We ran r²SCAN+rVV10 on a single W adatom on Al(111) with Si in a quarter of its top layer (remark: this method missed its lab check on metal adatoms; the added element's arrangement is assumed; one such structure, met by chance) and found that its adsorption energy from the free atom, once it has entered or rearranged the surface is -7.776 eV.

When atomic H adsorbed on Al-terminated θ-CuAl2(001) precovered with 2.2 Me-amd per nm² (1.83 nm² cell, Me-amd: N,N'-dimethylacetamidinate) is calculated with rev-vdW-DF2 (remark: this method missed its lab check on clean surfaces; the layer has a lower arrangement that the search missed; the clean surface's cell may differ in width), the change in adsorption energy from the clean surface (positive if weaker) is -0.18 eV.

We ran HSE06 on an O interstitial defect paired with an O atom occupying a N lattice site (O_i–O_N) in beta-Si3N4 (P63/m, #176) (at the N site with 3 Si neighbors (average distance 1.73 Å), spin moment 1 μB in the 0 charge state and 0 μB in the -1 charge state) and found that its transition level above valence band (0/-1) is 1.29 eV and its transition level below conduction band (0/-1) is 4.47 eV.

We ran r²SCAN ΔSCF on HSE06 geometries on a Si atom (bonded to 1 H at 1.78 Å and 4 C at 1.90 to 1.95 Å; bonded to the added H; 6.8 Å into the 4H-SiC from the interface) at interstitial H (charge -1; 6.8 Å into the 4H-SiC from the interface) in a stack of nitrided SiO2/4H-SiC(11-20) (remark: atoms' shifts narrowly missed their lab check; one small model of the interface; the frozen core made Si's shifts 12% too large in test molecules) and found that its core-level Si 2p binding-energy shift (relative to the mean line inside the 4H-SiC without the defect) is -0.54 eV.

We ran r²SCAN+rVV10 on the reaction O-H* + W(NtBu)2(NMe2)2 → O-W(NtBu)2(NMe2)* + HNMe2 (first ligand exchange) on hydroxylated monoclinic HfO2(-111), with 2.3 terminal OH and 2.3 bridging OH per nm² (1.31 nm² cell) and found that its zero-point correction to the activation barrier (from the adsorbed state) is -0.06 eV, its zero-point correction to the transition-state energy (relative to the separated reactants) is -0.04 eV, its zero-point correction to the adsorption energy before reaction is 0.02 eV and its zero-point correction to the reaction energy (from the separated reactants to the separated products) is -0.01 eV.

We ran DD-PBE0 on HSE06 geometries on a Ti atom occupying a Ga lattice site paired with a Ca atom occupying a Ga lattice site (Ti_Ga–Ca_Ga) in monoclinic Ga2O3 (charge +1, spin 1/2, on the Ga site with 6 O at a mean 2.00 Å and the Ga site with 6 O at a mean 2.00 Å, about C1 symmetry, nucleus: O with 3 Ga at 1.84 to 1.97 Å, 2.79 Å from the atom with the most spin) and found that its isotropic ¹⁷O hyperfine coupling a is -13.1 MHz, its axial ¹⁷O hyperfine coupling b (A∥ = a + 2b) is -10.2 MHz, its quadrupole coupling eQVzz/h of ¹⁷O is 4.30 MHz and its net spin on the atom (in its Voronoi cell) is 0.056 electrons.

When an O interstitial defect paired with a Mg atom occupying a Si lattice site (O_i–Mg_Si) in 4H-SiC (polytype 4H, quasicubic (k) Si lattice site, defect charge -1, total spin 1/2, point group ≈ Cs) is calculated with PBEsol on HSE06 geometries, the net spin on all the C atoms is 0.79 electrons, the net spin on all the Mg atoms is 0.02 electrons, the net spin on all the O atoms is 0.09 electrons and the net spin on all the Si atoms is 0.09 electrons.

We ran r²SCAN on an O atom (bonded to 1 In and 2 Ga; 3.02 Å from the defect) at interstitial H (charge +1; as a hydroxyl; nearest metals Ga at 2.3 Å, Ga at 2.5 Å, Ga at 2.6 Å, In at 2.8 Å and In at 2.9 Å) in indium gallium oxide (amorphous, 1 In per 2 Ga) (remark: not checked against measurements; a learned potential made the glass; without the cell's charged background, about 0.2 eV higher per unit of positive charge; with the core hole its sign may differ) and found that its initial-state O 1s binding-energy shift (relative to its element's mean in the defect-free film) is 0.11 eV and its initial-state O 1s binding-energy shift (relative to the same atom without the defect) is 0.05 eV.

We ran harmonic transition-state theory on RPBE//rev-vdW-DF2 on the reaction Rh(MeCp)(chd)* + O* → Rh(MeCp)* + cyclo[CH(O)CH2CH2CHCHCH]* on Rh(111) precovered with 7.6 O per nm² (1.57 nm² cell, chd: 1,3-cyclohexadiene) (remark: includes a transfer of charge that depends on the cell, and is probably overstated; the layer has a lower arrangement that the search missed; the layer rearranges into a higher form than its reference, and a lower one may exist; the search may have missed a lower arrangement of the layer; the path may rise further; only an estimate, as no saddle converged; may be too fast, as any rise to the separated fragments isn't counted) and found that its log10 of the forward rate constant in s⁻¹ (200 °C, per site at unit coverages) is -8.4, its log10 of the forward rate constant in s⁻¹ (300 °C, per site at unit coverages) is -4.7 and its log10 of the forward rate constant in s⁻¹ (400 °C, per site at unit coverages) is -2.2.

We ran HSE06 on V_Si + 4 H near the Si3N4/Si(001) interface (3.8 Å on the silicon side of interface no. 1) (remark: one site in one model; the defect moves or rebonds away from this site; includes a wider rearrangement of the stack; the carrier is trapped on other atoms nearby; not checked against measurements) and found that its binding energy (positive if bound) relative to 4 free H atoms (charge 0 before and after) is 11.87 eV and its binding energy (positive if bound) relative to 4 free H atoms (Fermi level at mid-gap of Si) is 11.87 eV.

When a Ta interstitial defect (Ta_i) in alpha-Al2O3 (R-3c, #167) (charge -1, spin 1, about C1 symmetry, nucleus: O with 4 Al at 1.83 to 1.98 Å, 3.28 Å from the atom with the most spin) is calculated with HSE06 (remark: this charge is never the stable one; the ground state is unsure), the principal ¹⁷O hyperfine value (smallest in size) is -8.13 MHz, the principal ¹⁷O hyperfine value (middle in size) is -8.22 MHz, the principal ¹⁷O hyperfine value (largest in size) is -12.7 MHz and the core-polarization part of the isotropic ¹⁷O hyperfine coupling is 0.88 MHz.

When the band of the symmetric C-H stretch of CH3 bonded to Si (3 modes per cell) at the reacting site before the step O-H* + HfCl4 → O-HfCl3* + HCl on SiO2(101) (α-cristobalite) terminated by 2.4 OH and 2.4 trimethylsilyloxy groups per nm² (1.6 nm² surface cell) is calculated with r²SCAN+rVV10 (remark: such values missed their lab check in r2SCAN+rVV10; one of several forms of this termination), the harmonic wavenumber (intensity-weighted mean) is 3018 cm-1, the anharmonic wavenumber (Morse estimate) is 2891 cm-1 and the harmonic wavenumber with D in place of H is 2169 cm-1.

When La,Cl-codoped polar orthorhombic Hf0.5Zr0.5O2 (Pca2₁) with La on 6.25% of cation sites and Cl on 3.12% of anion sites (σ = 0, single SQS configuration, Hf15Zr15La2O62Cl2) is calculated with r²SCAN+rVV10 (remark: not checked against measurements), the Hill bulk modulus is 196 GPa and the Hill shear modulus is 100 GPa.

When a Co atom occupying a Si lattice site (Co_Si) in zinc-blende SiGe (F-43m, #216) (an ordered alloy, charge -1, spin 1, about Cs symmetry, nucleus: Co with 4 Ge at 2.36 to 2.41 Å, part of the defect and with the most spin) is calculated with HSE06 (remark: not checked against measurements), the quadrupole coupling eQVzz/h of ⁵⁹Co is 51.3 MHz and the field-gradient asymmetry η is 0.09.

When a single Cl atom inserted into amorphous Ru70Ta30 (in one cell, at the most stable site, with nearby atoms Ru 2.34, Ru 2.38, Ta 2.46, Ta 2.49, Ru 2.84 Å away) is calculated with r²SCAN (remark: a learned potential made the glass), the Bader charge of Cl is -0.71 e, the rough partial volume of Cl is 17.7 Å³ and the largest displacement of a host atom (one of Ru) is 1.31 Å.

When the surface reaction AlH3I* + Cu* → AlH2I* + CuH* on η2-CuAl(001) (setting b < c < a) with a mixed Al/Cu surface termination is calculated with r²SCAN+rVV10//rev-vdW-DF2 (remark: the same calculation in rev-vdW-DF2 missed its lab check; the saddle is only one stage's, and another may be higher; DFT didn't follow the whole path), the activation barrier from the separately adsorbed reactants is 0.42 eV.

We ran PBEsol on HfO2:Lu (Pca2₁, 6.25% cation-site substitution, 1.56% of O sites vacant for charge balance) (film orientation (001), biaxial strain 0%, one Hf30Lu2O63 SQS, switching path: uniform, polar ↔ spacer layer swap) (remark: not checked against measurements) and found that its switching barrier is 62.8 meV per formula unit, its energy of the reversed state relative to the start, with the dopants left in place is 14.4 meV per formula unit and its spontaneous polarization (half the charge switched along c) is 49.9 μC/cm².

When the reaction Si2Cl6(g) → Si2Cl5* + Cl* (dissociative adsorption) at two bonded surface atoms (bare Ge and bare Ge) on hydrogen-passivated germanium (110) surface outside the reaction site (1.36 nm² supercell) is calculated with RPBE//r²SCAN+rVV10 (remark: not checked against measurements), the adsorption energy before reaction (negative if bound) is 0.36 eV and the reaction energy (from the separated reactants to the product) is 0.01 eV.

We ran ωB97X-D3(BJ) on the complex of Zn(CH3)2 with atomic chlorine that precedes the gas-phase abstraction yielding Zn(CH2)(CH3) and HCl (spin-1/2 state) and found that its C-H distance (bond that the reaction breaks) is 1.09 Å, its C-H Mayer bond order (bond that the reaction breaks) is 0.97, its Cl-H distance (bond that the reaction forms) is 3.35 Å and its Cl-H Mayer bond order (bond that the reaction forms) is 0.00.

We ran r²SCAN ΔSCF on r²SCAN+rVV10 geometries on a C atom (bonded to H, 2 C and Ru; one of 4 alike) of intact adsorbed (2,4-dimethylpentadienyl)(ethylcyclopentadienyl)ruthenium on clean (110) surface of tungsten (at a coverage of 0.88/nm²) (remark: its lab check passed, but had no case like this; partly dissociated, with a bond stretched by over 18%; a charge-transfer final state, so the main line may lie higher) and found that its core-level C 1s binding energy (from the Fermi level, calibrated to one measured line) is 284.51 eV.

When a Li interstitial defect paired with a N atom occupying an O lattice site (Li_i–N_O) in O1 Zn1 (charge +1, spin 1/2, about Cs symmetry, nucleus: Zn with 3 O at 1.93 to 1.94 Å and 1 N at 2.18 Å, 2.18 Å from the atom with the most spin) is calculated with r²SCAN on HSE06 geometries, the quadrupole coupling eQVzz/h of ⁶⁷Zn is 33.5 MHz and the net spin on the atom (in its Voronoi cell) is 0.061 electrons.

When the 48 Zn atoms in indium zinc oxide (amorphous, 1 In per 2 Zn) (defect-free, melt-quenched sample 4) is calculated with r²SCAN (remark: not checked against measurements; a learned potential made the glass), the mean initial-state Zn 1s binding-energy shift (of the 38 bonded to 4 O, relative to the mean of all) is -0.01 eV and the mean initial-state Zn 1s binding-energy shift (of the 8 bonded to 5 O, relative to the mean of all) is -0.15 eV.

When the gas-phase reaction TaMe5 + H2O → TaMe4(OH) + CH4 is calculated with transition-state theory on ωB97M(2)//PBE0-D3(BJ) (remark: not checked against measurements; the barrier from the reactants' complex may be much higher), the log10 of the rate per molecule in s⁻¹ under 100 Pa of the co-reactant (200 °C) is 0.5, the log10 of the rate per molecule in s⁻¹ under 100 Pa of the co-reactant (300 °C) is 0.8 and the log10 of the rate per molecule in s⁻¹ under 100 Pa of the co-reactant (400 °C) is 1.0.

When the etch step Cl2(g) → Cl (on a further Si) + Cl (on a further Si), with the surface's Si-Si and Si-Si parted, and Si-H formed (the first reaction of Cl2 near the Si-Si back bond of (*Si)2SiCl2; once the site has reacted with 1 HCl) on Si(111), with one H on each top Si atom (1.15 nm² cell) is calculated with transition-state theory on HSE06-D3(BJ)//r²SCAN+rVV10 (remark: r2SCAN+rVV10 missed its lab check on barriers; another bond may react more easily; its electronic state is in doubt), the log10 of the rate of crossing the barrier in s⁻¹ (from the gas at 1 Torr, per free site, 25 °C) is -8.4, the log10 of the rate of crossing the barrier in s⁻¹ (from the gas at 1 Torr, per free site, 250 °C) is -3.4, the log10 of the rate of crossing the barrier in s⁻¹ (from the gas at 1 Torr, per free site, 600 °C) is -0.5, the log10 of the rate constant of crossing the barrier in s⁻¹ (from the adsorbed state, 25 °C) is -2.6, the log10 of the rate constant of crossing the barrier in s⁻¹ (from the adsorbed state, 250 °C) is 4.0 and the log10 of the rate constant of crossing the barrier in s⁻¹ (from the adsorbed state, 600 °C) is 7.6.